With HSE06 ΔSCF on r²SCAN+rVV10 geometries, we obtain for a Cl atom (bonded to Ta; Cl-Ta 2.31 Å; one of 4 alike) of intact adsorbed TaCl5 on (0001)-oriented crystalline SiO2 (α-quartz) with 9.7 geminal surface hydroxyls per nm² (coverage 0.70 per nm²) (remark: not checked against measurements) a core-level Cl 2p3/2 binding-energy shift (relative to Cl bonded to Ta in gaseous TaCl5, 2.27 Å from its heavy neighbour) of -1.50 eV.